Computed values

the reaction Al(CH3CH(CH2)CH3)2* + ZrBr4* → Al(CH3CH(CH2)CH3)2Br* + ZrBr3* on Al-terminated D023-ZrAl3(110) by rev-vdW-DF2 (remark: further bonds break past the saddle) → TS Zr···Br distance (bond cleavage) 3.76 angstrom, forming Al-Br bond distance at the TS 3.51 angstrom, magnitude of the TS imaginary frequency with the slab atoms held fixed 51 cm⁻¹, net Bader charge of the adsorbate at the transition state -1.95 e, ΔE_ZPE‡ for the forward reaction -0.03 eV